Computed values

NaCdP (P6_3/mmc, No. 194) was studied in DFT-r2SCAN, where its ρ equals 4.08 g/cc, its decomposition energy ΔEd (compound minus competing phases) equals 57 meV/atom and its cohesive energy Ec equals 2.24 eV per atom.
K4Cu4OCl10 (C2/c, No. 15) was studied in r2SCAN+U, where its largest atomic magnetic moment equals 0.63 μ_B, its saturation magnetisation μ_0M_s equals 0.00 T and its ferromagnetic stabilization energy relative to the lowest competing magnetic order equals -10 meV per magnetic atom.
Within DFT-r2SCAN, iron mononitride (P4_2/mnm, No. 136) (remark: not an altermagnet) is found to have a degree of spin polarisation of a current flowing in the best direction of 0.00 %, a max. AM spin splitting of 0.00 eV and an average altermagnetic spin splitting of 0.000 eV.
Within r2SCAN+U, Al2VO4 (I-42d, No. 122) is found to have a shear elastic modulus of 106 GPa and an E-modulus of 274 GPa.
Within DFT-r2SCAN, Al2MoO6 (I4_1/amd, No. 141) is found to have a ρ of 4.16 g/cc, a decomposition energy ΔEd (compound minus competing phases) of 112 meV/atom and a cohesive energy Ec of 5.98 eV per atom.
The (111) surface of MgGeBi2 (I-42d) was studied in r2SCAN+rVV10, where its surface energy per unit area equals 0.5 J m⁻².
Within DFT-r2SCAN, Ag2ZnSiO4 (Pc) is found to have a shear elastic modulus of 18 GPa and an E-modulus of 52 GPa.
Y3ScP4 (R3m, No. 160) was studied in DFT-r2SCAN, where its calculated band gap equals 0.0 eV.